DFT results

At the SevenNet-0 (machine-learned potential) level, Ca2LiO2Br (space group #166) shows a volume of 19.5 Å³/atom.
At the PBEsol level, CaGa2SiN4 (space group #121) (at 12 GPa) (remark: without LO-TO splitting) shows a top optical phonon of 902 cm-1.
According to PBEsol, chalcopyrite MgSnP2 (+1.2% [110] uniaxial strain) (remark: doubtful) has a static permittivity of 12.1.
At the MACE-MPA-0 (machine-learned potential) level, Ti4Ta4SiGe3 (space group #38) (+2.4% (100) biaxial strain) shows a lowest optical phonon at the zone centre (negative if imaginary) of -51.29 cm⁻¹.
According to SevenNet-l3i5 (machine-learned potential), SrCaZn4Bi4 (space group #12) has a transverse speed of sound in a polycrystal of 1.031 km/s and an elastic Debye temperature of 112.5 K.
According to MACE-MPA-0 (machine-learned potential), Sn2Ge3C (space group P3m1) (+2.4% biaxial strain in the (10-10) plane) has a volume of 23.2 Å³/atom.
According to HSE03, MoNiAl2 (space group #225) has a density of states within about 0.2 eV of the Fermi level of 0.702 states/eV per atom and a mean Fermi velocity of 5.062 10⁵ m/s.
At the PBEsol level, LaOsGe3 (space group #107) shows an energy of formation of -0.56 eV/atom.
At the r²SCAN level, Ba3SrAu2O4Br2 (space group Cm) shows a theoretical band gap of 2.61 eV.
At the DSH+SOC level, K3Ta2SbO9 (space group #164) shows a theoretical band gap of 5.76 eV.
According to SCAN+rVV10, CsMg4As3 (space group #123) has a mean electron mass of 0.35 m_e.
According to r²SCAN, SrPd2SiAs (space group #107) has a volume of 19.0 Å³/atom.
At the r2SCAN+D3(BJ)-ATM level, LiAg3TiSe2S2 (space group #35) shows a static permittivity of 12.9.
At the HSE06+D3(BJ) level, Ti2Nb2SeS (space group Imma) shows an energy of formation of -1.01 eV/atom.
At the MACE-MPA-0 (machine-learned potential) level, YZnAsO (space group #166) shows a volume of 17.9 Å³/atom.
According to r²SCAN, Ba2SrCa7Mg2 (space group #107) has an energy of formation of 0.00 eV/atom.
At the PBEsol level, Ir5Ni (space group P4/mmm) shows a theoretical band gap of 0.00 eV.
At the SCAN level, InScAu2Si2 (space group #187) shows a density of states within about 0.2 eV of the Fermi level of 0.319 states/eV per atom.
At the r²SCAN level, Ir4PdAuZn6 (space group #139) (+2% [001] uniaxial strain, lateral dimensions fixed) shows a mean distance to the nearest neighbour of 2.615 Å, a shortest distance from Au to its first shell of neighbours of 2.703 Å and a longest distance from Au to its first shell of neighbours of 3.068 Å.
According to PBEsol, TaNiCuAl (space group #216) (same cell size and shape as TaIrCuAl) has a net moment of 0.00 μB/atom.
At the HISS level, IrAl6Si2 (space group #189) shows a density of states within about 0.2 eV of the Fermi level of 0.147 states/eV per atom.
According to r2SCAN+D3(BJ), CdGaSn2 (space group #123) (same cell size and shape as InGaSn2) (remark: doubtful: it relaxed to a cell whose proportions differ from the given one's by over 8%) has a density of states within about 0.2 eV of the Fermi level of 0.448 states/eV per atom and a mean Fermi velocity of 10.72 10⁵ m/s.
Experiment gives unstrained Al2O3 (R-3c) a thermal conductivity of 29 W/(m K) (99% alumina). Experiment gives unstrained Al2O3 (corundum, R-3c) a thermal conductivity of 0.3 W/(cm K) (in the basal plane, 298 K) and a thermal conductivity of 0.33 W/(cm K), or 33 W/(m K) (along c, 298 K). At the r²SCAN level, Al2O3 (space group #160) (+3% (0001) biaxial strain) shows a lowest optical phonon at the zone centre (negative if imaginary) of 222.6 cm⁻¹, a mean lattice thermal conductivity at 300 K of 13.79 W/(m K), a lattice thermal conductivity across the c axis at 300 K of 13.03 W/(m K), a lattice thermal conductivity along the c axis at 300 K of 15.32 W/(m K) and a mean lattice thermal conductivity at 300 K with a single isotope of each element of 13.80 W/(m K).
At the PBEsol level, Cd2HgZnS4 (space group P-4m2) shows a theoretical smallest direct gap of 0.663 eV.
At the r2SCAN+D3(BJ) level, Hg6SeS5 (space group #1) shows a mean electron mass of 0.59 m_e.
At the r²SCAN level, ScZnRhO4 (space group #74) (+0.75% (100) biaxial strain) shows a lowest optical phonon at the zone centre (negative if imaginary) of 123.1 cm⁻¹.
At the HISS level, MnMgC2O6 (space group R-3) shows a largest spin moment on one atom of 4.526 μB.
According to PET-OMat-S (machine-learned potential), Sc6RhP2 (space group #189) has a volume of 19.3 Å³/atom.
According to r2SCAN+SOC, SnPb3C2Ge2 (space group Pmm2) (-1.6% biaxial strain in the (001) plane) has a volume of 23.7 Å³/atom.
According to PBEsol, NbRuIrMo (space group Pmmm) (on the lattice of NbRuIrCo) has an electron-phonon coupling constant λ of 0.713 and an electrons' mean free path at 300 K of 5.515 nm.
According to HSE06, Ti4Cu (space group #139) has a volume of 16.2 Å³/atom.
At the HSE06 level, B2Se3 (space group #36) shows a theoretical band gap of 2.66 eV.